Computed values

NH4CsF2 (Pnma), Cs-site Ba / r²SCAN with HSE06 band edges / (+/0) defect level above the top of the valence band: 7.60 eV / (+/0) defect level below the bottom of the conduction band: 0.12 eV